First-principles data

| compound | case | method | remark | result |
|---|---|---|---|---|
| amorphous indium gallium oxide with an atomic In:Ga ratio of 2:1 | In atom (neighbours O at 2.06, 2.11, 2.15, 2.37 and 2.57 Å; H at 1.85 Å; nearest metal Ga at 3.28 Å; 1.85 Å from the defect) at interstitial H (charge -1; as H on metal; nearest metals In at 1.9 Å, In at 1.9 Å, Ga at 2.6 Å, In at 3.2 Å and Ga at 3.3 Å) | HSE06 on r²SCAN geometries | such values missed their lab check, which had only other elements; a learned potential made the glass; usually not the lowest form at this charge; includes a lasting rearrangement of the glass | ¹¹⁵In nuclear quadrupole coupling constant (C_Q) 294 MHz; asymmetry parameter of the nuclear quadrupole interaction 0.75 |
| amorphous indium zinc oxide with an atomic In:Zn ratio of 1:1 | In atom (bonded to 6 O; 3.65 Å from the defect) at an O vacancy holding two H (charge 0; as two H on metals; the missing O was bonded to 2 In and 2 Zn; nearest metals Zn at 2.0 Å, In at 2.1 Å, Zn at 2.5 Å, In at 2.7 Å and In at 3.4 Å) | DFT (r2SCAN) | such values missed their lab check, which had only other elements; a learned potential made the glass; the structure isn't a minimum in HSE06 | ¹¹⁵In nuclear quadrupole coupling constant (C_Q) 101 MHz; asymmetry parameter of the nuclear quadrupole interaction 0.77 |
| amorphous In-Ga-Zn-O (In:Ga:Zn = 3:2:1) | In atom (bonded to 5 O and 1 H; to 5 O without the defect; 1.85 Å from the defect) at an O vacancy holding two H (charge 0; as two H on metals; the missing O was bonded to 2 In, 1 Ga and 1 Zn; nearest metals Zn at 1.7 Å, Ga at 2.0 Å, In at 2.8 Å, In at 2.8 Å and In at 3.2 Å) | HSE06 on r²SCAN geometries | such values missed their lab check, which had only other elements; a learned potential made the glass; includes a lasting rearrangement of the glass | ¹¹⁵In nuclear quadrupole coupling constant (C_Q) -222 MHz |
| amorphous indium gallium oxide with an atomic In:Ga ratio of 1:2 | In atom (bonded to 5 O; 3.61 Å from the defect) at an O vacancy holding one H (charge +1; as H on metal; the missing O was bonded to 2 Ga; nearest metals Ga at 1.8 Å, Ga at 2.0 Å, Ga at 2.7 Å, In at 3.3 Å and In at 3.6 Å) | HSE06 on r²SCAN geometries | such values missed their lab check, which had only other elements; a learned potential made the glass | ¹¹⁵In nuclear quadrupole coupling constant (C_Q) -253 MHz |
| amorphous In-Ga oxide (In:Ga = 1:1) | In atom (bonded to 5 O; 3.61 Å from the defect) at interstitial H (charge -1; as H on metal; nearest metals Ga at 1.7 Å, In at 1.8 Å, Ga at 2.7 Å, In at 3.1 Å and Ga at 3.3 Å) | DFT (r2SCAN) | such values missed their lab check, which had only other elements; a learned potential made the glass; usually not the lowest form at this charge; includes a lasting rearrangement of the glass | ¹¹⁵In nuclear quadrupole coupling constant (C_Q) -237 MHz; asymmetry parameter of the nuclear quadrupole interaction 0.75 |
| amorphous indium gallium oxide with an atomic In:Ga ratio of 3:1 | In atom (bonded to 6 O; 3.21 Å from the defect) at an O vacancy (charge +2; the missing O was bonded to 2 In and 1 Ga; nearest metals Ga at 2.1 Å, In at 2.5 Å, In at 2.7 Å, In at 3.1 Å and In at 3.2 Å) | LAK on r²SCAN geometries | such values missed their lab check, which had only other elements; a learned potential made the glass | ¹¹⁵In nuclear quadrupole coupling constant (C_Q) -195 MHz |
| amorphous In-Ga-Zn oxide (In:Ga:Zn = 2:1:3) | In atom (bonded to 5 O at 2.09 to 2.32 Å), defect-free, quenched sample 3 | HSE06 on r²SCAN geometries | such values missed their lab check, which had only other elements; a learned potential made the glass | ¹¹⁵In nuclear quadrupole coupling constant (C_Q) -179 MHz |
| amorphous indium zinc oxide with an atomic In:Zn ratio of 1:2 | In atom (bonded to 6 O at 2.13 to 2.32 Å), sample 7, generated by quenching, no defect introduced | HSE06 on r²SCAN geometries | such values missed their lab check, which had only other elements; a learned potential made the glass | ¹¹⁵In nuclear quadrupole coupling constant (C_Q) -163 MHz |
| amorphous indium zinc oxide with an atomic In:Zn ratio of 2:1 | In atom (bonded to 6 O at 2.03 to 2.59 Å), sample 4, generated by quenching, no defect introduced | DFT (r2SCAN) | such values missed their lab check, which had only other elements; a learned potential made the glass | ¹¹⁵In nuclear quadrupole coupling constant (C_Q) -351 MHz; asymmetry parameter of the nuclear quadrupole interaction 0.58 |
| amorphous In-Ga-Zn-O (In:Ga:Zn = 2:3:1) | In atom (bonded to 6 O; 3.50 Å from the defect) at an O vacancy with one H 2.5 Å away (charge -1; as H on metal; the missing O was bonded to 2 In, 1 Ga and 1 Zn; the metals nearest to the vacant site are In at 1.6 Å, Ga at 1.7 Å, Zn at 2.3 Å, In at 2.6 Å and In at 3.5 Å) | LAK on r²SCAN geometries | such values missed their lab check, which had only other elements; a learned potential made the glass; metals trap two of the electrons, and in HSE06 such forms are almost never as stable as charge +1 | ¹¹⁵In nuclear quadrupole coupling constant (C_Q) -85 MHz |
| amorphous indium zinc oxide with an atomic In:Zn ratio of 5:1 | In atom (bonded to 5 O; 3.34 Å from the defect) at an O vacancy holding two H (charge +2; as one H on metal and a hydroxyl; the missing O was bonded to 3 In; nearest metals In at 2.0 Å, In at 2.3 Å, In at 2.7 Å, Zn at 2.8 Å and In at 3.5 Å) | LAK on r²SCAN geometries | such values missed their lab check, which had only other elements; a learned potential made the glass | ¹¹⁵In nuclear quadrupole coupling constant (C_Q) 210 MHz |
| amorphous indium zinc oxide with an atomic In:Zn ratio of 1:5 | In atom (bonded to 5 O; 3.99 Å from the defect) at interstitial H (charge -1; as H on metal; nearest metals Zn at 1.7 Å, Zn at 1.7 Å, Zn at 2.6 Å, In at 2.6 Å and In at 3.3 Å) | LAK on r²SCAN geometries | such values missed their lab check, which had only other elements; a learned potential made the glass; usually not the lowest form at this charge | ¹¹⁵In nuclear quadrupole coupling constant (C_Q) 180 MHz |